DFT results

We ran BLYP on Ba-site Rb in BaTiBi3 (space group P63/mmc) (on 1 of 6 sublattice sites) (remark: doubtful: it includes the strain energy of another functional's geometry) and found that its substitution energy is 1.34 eV. When Ni-site Mg in BaNiO3 (barium nickel trioxide) (space group P63mc) (on 1 of 6 sublattice sites) is calculated with r²SCAN (remark: doubtful), the substitution energy is -0.15 eV. We ran PET-MAD-S 1.6 (machine-learned potential) on Sn substituting for Ga in Sc2AgGa (space group P4/mmm) (1 in 8) and found that its substitution energy is 0.23 eV. When Sb-site Pb in Pd6SiSb2 (space group P31m) (on 1 of 12 sublattice sites) is calculated with PBEsol, the substitution energy is 0.32 eV. We ran HSE06 on Al-site Cd in AlB2As3 (space group I-4m2) (on 1 of 9 sublattice sites) (remark: doubtful: it includes the strain energy of another functional's geometry) and found that its substitution energy is 1.72 eV. We ran rVV10 on Ag-site Zn in AgSe2O5 (space group P-1) (on 1 of 4 sublattice sites) and found that its substitution energy is -2.35 eV. When Cd substituting for Ca (16-fold site) in Ca3PdZn8 (space group C2/m) (1 in 9) is calculated with rev-vdW-DF2 (remark: doubtful: it includes the strain energy of another functional's geometry), the substitution energy is 0.58 eV. When Y-site Ca in Y2RuNi (space group P4/mmm) (on 1 of 16 sublattice sites) is calculated with HSE06, the substitution energy is 1.27 eV.